Crystal & Space group & Case & Method & Remark & Result \\
\hline
freestanding Hf₀.₅Zr₀.₅O₂ membrane with (1̄01) faces and 8 cation layers, derived from the monoclinic P21/c polymorph & - & alternating Hf/Zr layers, 3 substitution(s) of 2 F for one O per 35 Å² cell on each side & one-shot HSE06 on r2SCAN+rVV10 orbitals and geometries & not checked against measurements & γ_surf (mean of both faces, relative to the crystal and free HF and H2O at 0 K) -0.9 J/m²; relative energy ΔE with the bulk m-phase (P21/c) and isolated HF and H₂O at 0 K as reference states -250.7 meV per cation; reaction energy ΔEr of the pristine film with HF, releasing H₂O, per O replaced by 2 F (negative if favourable) -1.699 eV; ionisation energy change ΔIE from the bare film (bulk band-edge reference, two-face average) 1.72 eV \\
a free-standing (112) film of 8 cation layers cut from tetragonal (P42/nmc) HfO2 & - & indexed on a 3.6 × 3.6 × 5.2 Å cell, with 3 × (O added as a peroxide) on each face per 36 Å² cell & one-shot HSE06 on r2SCAN+rVV10 orbitals and geometries & not checked against measurements; it may have no barrier to the lower form; only metastable & γ_surf (mean of both faces, relative to the crystal and free O2 at 0 K) 2.3 J/m²; formation energy relative to monoclinic P21/c bulk and gas-phase O₂ at 0 K 802.5 meV per cation; reaction energy per O added to the bare film as a peroxide from O₂ (negative if favourable) 0.445 eV; ionisation energy change ΔIE from the bare film (bulk band-edge reference, two-face average) 2.44 eV \\
unsupported (001) nanosheet comprising 7 cationic layers of t-ZrO₂ (P42/nmc) & - & Miller indices referred to a 3.6 × 3.6 × 5.2 Å cell, clean surface & LDA on r2SCAN+rVV10 geometries & not checked against measurements & γ_surf (mean of both faces) 1.7 J/m²; energy with respect to the bulk monoclinic (P21/c) phase 437.8 meV per cation; energy of the uncleaved crystal above the bulk monoclinic phase (space group P21/c) 54.7 meV per cation; magnitude of the vacuum-level step across the film 0.01 eV \\
platinum monosilicide (PtSi) & #62 & (111) face, outer planes as cut: Si/Pt/Pt/Si at depths of 0.0/0.8/1.1/1.9 Å, axes: 5.7 × 3.6 × 6.0 Å & RPBE//rev-vdW-DF2 & not checked against measurements; the surface reconstructs far from this termination & γ_surf 1.1 J/m² \\
freestanding rutile-type TiO₂ (P42/mnm) nanosheet with (001) faces and a thickness of 10 cation layers & - & 2×2 supercell, 12 H₂O adsorbed on each surface per 84 Å² cell & PBEsol on r2SCAN+rVV10 geometries & the same calculation in r2SCAN+rVV10 missed its lab check & γ_surf (mean of both faces, relative to the crystal and free H2O at 0 K) -0.9 J/m²; energy of adsorption on the initially bare film, per H₂O (negative when energetically favoured) -0.980 eV \\